First-principles data

Interstitial Na in antifluorite Na2Se (space group Fm-3m) was studied in DFT-HSE06, where its transition level above valence band (+1/0) equals 2.96 eV and its transition level below conduction band (+1/0) equals 0.09 eV.
Within r2SCAN with HSE06 band edges, In<sub>Cd</sub> in Cd<sub>3</sub>ZnO<sub>4</sub> (space group Pmn2<sub>1</sub>) (site 4b at 0.25 0.33 0.5) (remark: further charges may be stable; Its formation energy is below zero at every Fermi level, so either the crystal takes up this defect in bulk, or a competing phase that would limit it isn't listed) is found to have a transition level above valence band (+1/0) of 1.29 eV and a transition level below conduction band (+1/0) of 0.01 eV.
Within DFT-HSE06, F<sub>S</sub> in CuHg<sub>2</sub>GaS<sub>4</sub> (space group I-4) is found to have a transition level above valence band (+1/0) of 0.98 eV and a transition level below conduction band (+1/0) of 0.00 eV.
Within r2SCAN with HSE06 band edges, Sb on Zr's site in ZrF4 (space group P21/c) is found to have a transition level above valence band (+1/-1) of 4.38 eV and a transition level below conduction band (+1/-1) of 3.46 eV.
Li<sub>Ca</sub> in BaCa<sub>2</sub>Si<sub>3</sub>O<sub>9</sub> (space group P-1) (site 2i at 0.27 0.22 0.49) was studied in r2SCAN with HSE06 band edges (remark: further charges may be stable), where its transition level above valence band (0/-1) equals 1.71 eV and its transition level below conduction band (0/-1) equals 4.80 eV.
Li<sub>Hg</sub> in Hg<sub>2</sub>ZnS<sub>3</sub> (space group Cmc2<sub>1</sub>) was studied in DFT-HSE06 (remark: further charges may be stable), where its transition level above valence band (+1/-1) equals 0.10 eV and its transition level below conduction band (+1/-1) equals 1.16 eV.
Within DFT-r2SCAN, C<sub>Si</sub>-Zr<sub>Si</sub> in quartz (silicon(IV) oxide) (space group P3<sub>2</sub>21) is found to have a transition level above valence band (+1/0) of 0.38 eV and a transition level above valence band (0/-1) of 5.44 eV.
Within r2SCAN with HSE06 band edges, H<sub>i</sub> in Ca<sub>4</sub>MgSi<sub>2</sub>N<sub>6</sub> (space group Fddd) is found to have a transition level above valence band (+1/-1) of 2.25 eV and a transition level below conduction band (+1/-1) of 1.39 eV.